DFT results

According to MS-PBEl, a neutral vacant aluminum site (site 1 of 3) in Al₉Y₂Sr [R3̄m, no. 166] (supercell size: 48 atoms, reference: pure elements) (remark: doubtful: it includes the strain energy of another functional's geometry) has a formation enthalpy of 1.44 eV.
According to PET-OMat-S (machine-learned potential), a neutral mercury-on-tellurium antisite defect (next to 2 Cd and 2 Hg) in HgCd₂BeTe₄ [Pmm2, no. 25] (supercell size: 32 atoms, reference: pure elements) has a formation enthalpy of 1.42 eV.
According to TASK, a neutral vacant platinum site (next to 1 Au and 11 Pt) in AuPt₈ [I4/mmm, no. 139] (27-atom host supercell) has a near-Fermi-level density of states (DOS, window half-width ≈ 0.4 eV) of 1.335 states/eV per atom.
At the PET-OMat-S (machine-learned potential) level, a neutral vacant nickel site (next to 12 Ni) in Ni₇Pd [Fm3̄m, no. 225] (supercell size: 32 atoms, chemical potential limit: Ni-rich) shows a formation enthalpy of 1.63 eV.
According to HSE06 hybrid DFT, an InZnGeAs₃(010) slab [Cm, no. 8] (slab thickness = 8.2 Å) (remark: doubtful: it includes the strain energy of another functional's geometry) has a surface energy of 0.55 J/m^2.
According to HSE06 hybrid DFT, the (100) surface of Sr2Ca2SbBiO [I4mm] (11.9 Å film) (remark: doubtful: it includes the strain energy of another functional's geometry) has a surface energy of 0.93 J/m^2.
According to r2SCAN meta-GGA, a substitutional germanium impurity at the indium site in In₂Si₂O₇ [C2/m, no. 12] (1 out of 6) has a total magnetization of the cell of 1 Bohr magnetons and a largest atomic spin magnetic moment of 0.268 Bohr magnetons.
According to HSE06 hybrid DFT, an ordered Si₀.₅Sn₀.₅(001) slab [Fmmm, no. 69] (21.9 Å thick hydrogen-passivated film) (remark: doubtful) has a calculated energy band gap of 0.23 eV.
According to HSE12s, a VGe₂O₆(001) slab [C2/c, no. 15] (slab thickness = 5.2 Å) (remark: doubtful: this k-mesh is coarse for a metal) has an E_vac − E_CBM of 5.32 eV.
According to HSE06 hybrid DFT, a neutral Se-on-Hf antisite in HfPtSe2Te2 [P-3m1] (24-atom cell, from the pure elements) (remark: doubtful: it includes the strain energy of another functional's geometry) has a formation enthalpy of 4.34 eV.
According to r2SCAN meta-GGA, a substitutional arsenic impurity at the nitrogen site (site 4 of 6) in MoSrN₃ [P1, no. 1] (1 out of 18) has a lattice constant a of 3.683 Å, a length of lattice vector b of 6.438 Å, a unit-cell parameter c of 6.802 Å, a ⟨d_NN⟩ at the dopant site of 2.272 Å and a ΔV_atom/V_atom of 4.455 %.
At the r²SCAN+rVV10 level, a Ga₅Co₂La(100) slab [Immm, no. 71] (slab thickness = 4.0 Å) shows a work function Φ of 3.93 eV.
According to DFT (PBEsol), Mo₂VNbB₄ [Amm2, no. 38] has a softest optical mode frequency at q = 0 (negative if unstable) of 212.5 cm-1.
According to MS-PBEl, an Ag₂PtMg₆(101̄0) slab [P3̄m1, no. 164] (slab thickness = 16.2 Å) (remark: doubtful: the cells may differ in a second way, such as a distortion that only some of them made, so their differences needn't come from the stated change) has a near-Fermi-level density of states (DOS, window half-width ≈ 0.2 eV) of 0.407 states/eV per atom.
According to vdW-DF3-opt2, the (100) surface of SrAu2Ag2 [I4/mmm] (4.1 Å film) (remark: doubtful: it includes the strain energy of another functional's geometry) has a surface energy of 0.97 J/m^2.
Experimentally, undoped In2CdSe4 (α, P-42m) has a band gap of 1.55 eV (indirect, photoconductivity). At the r2SCAN meta-GGA level, a neutral vacant indium site (site 2 of 2) in In₂CdSe₄ [I4̄2m, no. 121] (28-atom host supercell) shows a calculated max. energy gap near E_F of 1.002 eV and a calculated E_gap (HOMO-LUMO) of 0.000 eV.
At the r²SCAN+D3(BJ)-ATM level, a substitutional sulfur impurity at the oxygen site (next to 2 Ga and 1 Ge) in alpha-Ga₄GeO₈ [C2/m, no. 12] (dopant: S, 6.25%) shows a calculated max. energy gap near E_F of 2.256 eV and a calculated E_gap (HOMO-LUMO) of 2.256 eV.
According to optB88-vdW, a substitutional copper impurity at the iridium site in PdIrTi₆ [Pm3̄, no. 200] (1 out of 4) has a near-Fermi-level density of states (DOS, window half-width ≈ 0.4 eV) of 1.369 states/eV per atom.
At the vdW-DF-cx level, an InIr₄Sc₅(101) slab [P4/mmm, no. 123] (slab thickness = 9.2 Å) shows a work function Φ of 2.99 eV.
At the HSE06 hybrid DFT level, a substitutional cadmium impurity at the yttrium site (site 2 of 2) in YSi₃ [I4/mmm, no. 139] (1 out of 8) (remark: doubtful) shows an energy of substitution of 3.44 eV.
At the HSE06 hybrid DFT level, ordered NiSi₀.₅Ge₀.₅ [P2₁, no. 4] shows a near-Fermi-level density of states (DOS, window half-width ≈ 0.4 eV) of 0.265 states/eV per atom.
At the r²SCAN+D3(BJ) level, Bi substituting for Se (site 1 of 3) in TaW3Se6Te2 [Pmm2] (2.78% Bi) shows a lattice constant a of 3.404 Å, a length of lattice vector b of 13.32 Å, a unit-cell parameter c of 5.902 Å, an average distance from the dopant site to its 3 nearest neighbors of 2.838 Å and a ΔV_atom/V_atom of 0.546 %.
At the DFT (PBEsol) level, a PdCaAs₂(001) slab [Cmcm, no. 63] (slab thickness = 6.9 Å) shows a work function Φ of 4.17 eV.
At the OFR2 level, Al₆Ag₃CuSc₂ [P6̄m2, no. 187] (remark: doubtful: it includes the strain energy of another functional's geometry) shows a mixing energy relative to ScCu₂Al₃ and ScAg₂Al₃ in the P6/mmm structure of 9.016 meV atom⁻¹.